Crystal; Space group; Case; Theory; Remark; log10 of the vacancy concentration per host atom required to trap 50% of the S at 100 °C; log10 of the vacancy concentration per host atom required to trap 50% of the S at 400 °C; log10 of the vacancy concentration per host atom required to trap 50% of the S at 800 °C
Ta2N; P-31m; sulfur trapped by the nitrogen vacancy, lowest in energy of the symmetry-distinct N sites; PBEsol on rescaled r2SCAN geometries; "not checked against measurements; the lowest interstitial has a host atom off its site, which may take a high barrier to reach; in the undisturbed crystal it would dissolve less, bind to vacancies more strongly and perhaps move faster"; -34.5; -19.1; -12.0